monoclinic HfO2 (P21/c), S on O's site next to Zr on Hf's site, charge -1, spin 1/2, on the O site with 3 Hf at a mean 2.08 Å, about C1 symmetry, nucleus: Hf with 7 O at 2.05 to 2.26 Å, 5.6 Å from the atom with the most spin; HSE06 (remark: hardly checked against measurements for such a metal; the isotropic part lacks core polarization); ¹⁷⁷Hf A-tensor eigenvalue of smallest magnitude: 6.18 MHz; ¹⁷⁷Hf A-tensor eigenvalue of intermediate magnitude: 6.58 MHz; ¹⁷⁷Hf HFC principal value Aii (greatest in magnitude): 6.74 MHz